Simulation summary

| formula | symmetry | theory | result |
|---|---|---|---|
| NiMn<sub>3</sub>Cr<sub>2</sub>(PO<sub>4</sub>)<sub>6</sub> | #1 | r2SCAN+U | magnetic polarization J 0.20 T |
| Ba<sub>6</sub>PtSb<sub>2</sub>N | #14 | r2SCAN+rVV10 | magnetic polarization J 0.030 T; spin polarization ratio at the Fermi level 52 % |
| MgNiRh<sub>4</sub>Ga<sub>2</sub> intermetallic | #123 | r2SCAN meta-GGA | magnetic polarization J 0.25 T; spin polarization ratio at the Fermi level -19 % |
| strontium vanadium manganese phosphide SrVMnP<sub>2</sub> | #119 | r2SCAN meta-GGA | magnetic polarization J 0.24 T; spin polarization ratio at the Fermi level -95 % |
| hafnium cobalt palladium arsenide Hf<sub>3</sub>Co<sub>2</sub>Pd<sub>2</sub>As<sub>4</sub> | #6 | r2SCAN meta-GGA | magnetic polarization J 0.095 T; spin polarization ratio at the Fermi level -65 % |
| potassium thallium neptunium bromide K<sub>2</sub>TlNpBr<sub>6</sub> | #14 | r2SCAN+rVV10 | magnetic polarization J 0.13 T |
| lithium calcium neptunium bromide Li<sub>2</sub>CaNpBr<sub>8</sub> | #2 | r2SCAN+rVV10 | magnetic polarization J 0.095 T |
| FeNiRh<sub>4</sub> intermetallic | #47 | r2SCAN meta-GGA | magnetic polarization J 0.055 T; spin polarization ratio at the Fermi level 2 % |